Simulation summary

crystal, system, theory, remark, ¹⁷O a_iso [MHz], ¹⁷O hyperfine coupling Axx (smallest-magnitude principal value) [MHz], principal ¹⁷O hyperfine coupling constant of intermediate magnitude [MHz], largest-magnitude principal component of the oxygen-17 hyperfine interaction [MHz]
amorphous indium gallium zinc oxide with an atomic ratio of In:Ga:Zn = 4:1:1, "O atom (neighbours Ga at 1.91 Å (which has 5 O), Ga at 2.05 Å (4 O), In at 2.10 Å (5 O), In at 2.24 Å (6 O); 2.73 Å from the defect) at an O vacancy with one H 2.0 Å away (charge 0; as H on metal; the missing O was bonded to 3 In and 1 Zn; the metals nearest to the vacant site are In at 1.9 Å, Ga at 1.9 Å, In at 2.5 Å, In at 3.0 Å and Zn at 3.0 Å)", LAK on r2SCAN geometries, not checked against measurements; a learned potential made the glass; the structure isn't a minimum in HSE06; it may ionize in a larger cell; this form is never the stable one in HSE06, -32.7, -25.3, -25.4, -47.6
amorphous InGaZnO4 (cooled at 270 K/ps), "O atom (neighbours Ga at 1.82 Å (which has 4 O), In at 2.12 Å (4 O), In at 2.18 Å (6 O), In at 2.47 Å (5 O); 3.09 Å from the defect) at an O vacancy holding one H (charge 0; as H on metal; the missing O was bonded to 2 In, 1 Ga and 1 Zn; nearest metals In at 2.1 Å, Zn at 2.2 Å, In at 2.3 Å, Ga at 3.2 Å and Ga at 3.4 Å)", HSE06 on r2SCAN geometries, not checked against measurements; a learned potential made the glass; it may ionize in a larger cell; this form is never the stable one in HSE06, -88.0, -79.0, -79.0, -107
"indium zinc oxide (amorphous, 1 In per 1 Zn)", "O atom (neighbours Zn at 2.00 Å (which has 4 O), In at 2.05 Å (3 O), In at 2.18 Å (6 O), In at 2.26 Å (6 O); 3.74 Å from the defect) at an O vacancy holding one H (charge 0; as H on metal; the missing O was bonded to 2 In and 1 Zn; nearest metals Zn at 1.9 Å, In at 2.1 Å, In at 2.9 Å, In at 3.2 Å and In at 3.4 Å)", HSE06 on r2SCAN geometries, not checked against measurements; a learned potential made the glass; it may ionize in a larger cell; this form is never the stable one in HSE06, -41.6, -32.4, -33.0, -59.3
"gallium zinc oxide (amorphous, 2 Ga per 1 Zn)", "O atom (neighbours Ga at 1.86 Å (which has 5 O), Ga at 1.87 Å (4 O), Ga at 1.88 Å (3 O); 2.85 Å from the defect) at an O vacancy (charge +1; the missing O was bonded to 3 Ga; nearest metals Ga at 1.6 Å, Ga at 2.1 Å, Ga at 2.2 Å, Ga at 3.1 Å and Zn at 3.3 Å)", LAK on r2SCAN geometries, not checked against measurements; a learned potential made the glass; this form is never the stable one in HSE06, -54.8, -43.9, -44.3, -76.3
amorphous indium gallium zinc oxide with an atomic ratio of In:Ga:Zn = 1:1:2, "O atom (neighbours Zn at 2.04 Å (which has 5 O), Zn at 2.06 Å (4 O), In at 2.08 Å (4 O), In at 2.33 Å (6 O); 2.31 Å from the defect) at an O vacancy with one H 4.3 Å away (charge 0; as H on metal; the missing O was bonded to 2 In and 2 Zn; the metals nearest to the vacant site are Zn at 1.9 Å, In at 2.1 Å, Zn at 2.2 Å, Zn at 2.6 Å and Zn at 3.2 Å)", r2SCAN, not checked against measurements; a learned potential made the glass; it may ionize in a larger cell; this form is never the stable one in HSE06, -39.7, -29.4, -29.9, -59.9
amorphous indium gallium zinc oxide with an atomic ratio of In:Ga:Zn = 5:1:6, "O atom (neighbours Zn at 1.96 Å (which has 4 O), Zn at 1.96 Å (4 O), Zn at 1.98 Å (3 O), In at 2.16 Å (6 O); 3.08 Å from the defect) at an O vacancy with one H 4.0 Å away (charge 0; as H on metal; the missing O was bonded to 4 Zn; the metals nearest to the vacant site are Zn at 1.7 Å, Zn at 1.9 Å, Zn at 2.0 Å, In at 2.5 Å and Zn at 3.2 Å)", r2SCAN, not checked against measurements; a learned potential made the glass; it may ionize in a larger cell; this form is never the stable one in HSE06, -36.1, -28.6, -28.9, -50.9
Ga2O3 in the amorphous state, "O atom (neighbours Ga at 1.89 Å (which has 4 O), Ga at 1.97 Å (4 O), Ga at 2.02 Å (4 O); 2.01 Å from the defect) at an O vacancy (charge +1; the missing O was bonded to 3 Ga; nearest metals Ga at 1.9 Å, Ga at 2.2 Å, Ga at 3.1 Å, Ga at 3.1 Å and Ga at 3.2 Å)", LAK on r2SCAN geometries, not checked against measurements; a learned potential made the glass; this form is never the stable one in HSE06, -109, -94.0, -95.0, -137
"indium gallium oxide (amorphous, 1 In per 2 Ga)", "O atom (neighbours Ga at 1.91 Å (which has 4 O), Ga at 1.92 Å (3 O), In at 2.24 Å (6 O); H at 2.28 Å; 1.93 Å from the defect) at an O vacancy with one H 3.7 Å away (charge 0; as H on metal; the missing O was bonded to 3 Ga; the metals nearest to the vacant site are Ga at 1.7 Å, In at 2.2 Å, In at 2.3 Å, In at 3.0 Å and Ga at 3.4 Å)", r2SCAN, not checked against measurements; a learned potential made the glass; this form is never the stable one in HSE06, -76.0, -64.0, -65.0, -100
amorphous indium gallium zinc oxide with an atomic ratio of In:Ga:Zn = 2:1:1, "O atom (neighbours Ga at 1.92 Å (which has 5 O), In at 2.06 Å (4 O), Zn at 2.07 Å (4 O), Zn at 2.08 Å (4 O); 3.68 Å from the defect) at an O vacancy holding one H (charge 0; as H on metal; the missing O was bonded to 3 In and 1 Zn; nearest metals In at 2.0 Å, In at 2.1 Å, In at 2.4 Å, Zn at 2.5 Å and Zn at 3.5 Å)", LAK on r2SCAN geometries, not checked against measurements; a learned potential made the glass; it may ionize in a larger cell; this form is never the stable one in HSE06, -47.6, -37.9, -38.2, -66.7
amorphous indium gallium zinc oxide with an atomic ratio of In:Ga:Zn = 3:1:2, "O atom (neighbours Ga at 1.85 Å (which has 3 O), Zn at 1.95 Å (4 O), In at 2.08 Å (5 O); 3.04 Å from the defect) at an O vacancy with one H 2.2 Å away (charge 0; as H on metal; the missing O was bonded to 2 In and 1 Ga; the metals nearest to the vacant site are Ga at 1.7 Å, In at 2.0 Å, In at 2.4 Å, Ga at 3.4 Å and Zn at 3.5 Å)", LAK on r2SCAN geometries, not checked against measurements; a learned potential made the glass; this form is never the stable one in HSE06, -55.5, -46.7, -46.7, -73.1
amorphous indium gallium zinc oxide with an atomic ratio of In:Ga:Zn = 5:1:3, "O atom (neighbours Zn at 1.98 Å (which has 4 O), In at 2.18 Å (5 O), In at 2.23 Å (6 O), In at 2.29 Å (5 O); 2.73 Å from the defect) at an O vacancy with one H 2.4 Å away (charge 0; as H on metal; the missing O was bonded to 2 In, 1 Ga and 1 Zn; the metals nearest to the vacant site are In at 2.0 Å, In at 2.0 Å, In at 2.6 Å, In at 3.3 Å and Ga at 3.5 Å)", HSE06 on r2SCAN geometries, not checked against measurements; a learned potential made the glass; the structure isn't a minimum in HSE06; it may ionize in a larger cell; this form is never the stable one in HSE06, -113, -102, -103, -134
amorphous In-Ga-Zn oxide (In:Ga:Zn = 1:2:1), "O atom (neighbours Ga at 1.85 Å (which has 4 O), Ga at 2.03 Å (5 O), In at 2.21 Å (4 O); 3.55 Å from the defect) at an O vacancy with one H 3.4 Å away (charge 0; as H on metal; the missing O was bonded to 1 In, 2 Ga and 1 Zn; the metals nearest to the vacant site are In at 1.8 Å, Zn at 2.0 Å, Ga at 2.5 Å, Ga at 3.2 Å and Ga at 3.3 Å)", HSE06 on r2SCAN geometries, not checked against measurements; a learned potential made the glass; this form is never the stable one in HSE06, -31.4, -20.5, -20.7, -53.1
amorphous indium gallium zinc oxide with an atomic ratio of In:Ga:Zn = 1:3:6, "O atom (neighbours Ga at 1.85 Å (which has 3 O), Zn at 2.02 Å (6 O), Zn at 2.17 Å (4 O), In at 2.25 Å (5 O); 2.42 Å from the defect) at an O vacancy with one H 2.8 Å away (charge 0; as H on metal; the missing O was bonded to 2 In, 1 Ga and 1 Zn; the metals nearest to the vacant site are In at 1.2 Å, Zn at 1.9 Å, Ga at 2.5 Å, In at 3.2 Å and Zn at 3.4 Å)", HSE06 on r2SCAN geometries, not checked against measurements; a learned potential made the glass; it may ionize in a larger cell; this form is never the stable one in HSE06, -51.5, -43.8, -43.9, -66.9
"gallium zinc oxide (amorphous, 1 Ga per 1 Zn)", "O atom (neighbours Ga at 1.89 Å (which has 3 O), Zn at 1.92 Å (4 O), Zn at 2.05 Å (4 O), Ga at 2.29 Å (5 O); 2.84 Å from the defect) at an O vacancy holding one H (charge 0; as H on metal; the missing O was bonded to 3 Ga; nearest metals Ga at 1.9 Å, Ga at 2.0 Å, Ga at 2.4 Å, Zn at 2.9 Å and Zn at 3.4 Å)", HSE06 on r2SCAN geometries, not checked against measurements; a learned potential made the glass; it may ionize in a larger cell; this form is never the stable one in HSE06, -49.8, -41.9, -42.4, -65.1
amorphous indium gallium zinc oxide with an atomic ratio of In:Ga:Zn = 3:2:1, "O atom (neighbours In at 2.09 Å (which has 4 O), In at 2.10 Å (5 O), In at 2.14 Å (6 O); 2.94 Å from the defect) at an O vacancy with one H 3.3 Å away (charge 0; as H on metal; the missing O was bonded to 1 Ga and 3 Zn; the metals nearest to the vacant site are Ga at 1.7 Å, In at 1.9 Å, Zn at 2.2 Å, Ga at 3.3 Å and In at 3.8 Å)", r2SCAN, not checked against measurements; a learned potential made the glass; this form is never the stable one in HSE06, -66.4, -54.2, -54.5, -90.4
amorphous indium gallium zinc oxide with an atomic ratio of In:Ga:Zn = 2:3:1, "O atom (neighbours Ga at 1.86 Å (which has 4 O), Ga at 1.91 Å (3 O), In at 2.13 Å (5 O); 2.89 Å from the defect) at an O vacancy holding one H (charge 0; as H on metal; the missing O was bonded to 1 In, 2 Ga and 1 Zn; nearest metals Ga at 1.8 Å, Ga at 2.2 Å, In at 2.4 Å, Zn at 2.9 Å and Ga at 3.6 Å)", LAK on r2SCAN geometries, not checked against measurements; a learned potential made the glass; it may ionize in a larger cell; this form is never the stable one in HSE06, -69.0, -58.0, -59.0, -91.0